Calculated properties

At the r2SCAN meta-GGA level, PtPdSi2 [No. 31] (uniaxial strain ∥ [100]: -4.5%) shows a longest Pd bond length in the first coordination shell of 2.934 Å and an avg. transverse strain ε_T of 1.762 %.
According to DFT (PBEsol), ZrTi2PdSi4 [No. 6] (+1.5% biaxial strain parallel to (010)) has a longest Pd bond length in the first coordination shell of 2.841 Å and a strain along the (010) plane normal of -1.392 %.
At the r2SCAN meta-GGA level, SrPdGa3 [No. 63] (uniaxial strain ∥ [100]: +1%) shows a longest Pd bond length in the first coordination shell of 2.568 Å and an avg. transverse strain ε_T of -0.292 %.
At the r2SCAN meta-GGA level, Pt3PdGe2Si2 [No. 6] (uniaxial strain ∥ [100]: -1.6%) shows a longest Pd bond length in the first coordination shell of 2.965 Å and an avg. transverse strain ε_T of 0.538 %.
According to DFT (PBEsol), CoPd3Ni2 [No. 38] has a longest Pd bond length in the first coordination shell of 2.716 Å.
At the DFT (PBEsol) level, Pt3PdSi2 [Amm2] (-2% biaxial strain in the (010) plane) shows a longest Pd bond length in the first coordination shell of 2.857 Å and a strain along the (010) plane normal of 2.882 %.
At the DFT (PBEsol) level, PdZnAl6 [Pmmm] (-2% uniaxial strain along [100]) shows a longest Pd bond length in the first coordination shell of 2.820 Å and an avg. transverse strain ε_T of 0.766 %.
According to DFT (PBE), PdPBr [No. 19] (-0.5% biaxial strain parallel to (100)) has a longest Pd bond length in the first coordination shell of 2.629 Å and a strain along the (100) plane normal of 0.303 %.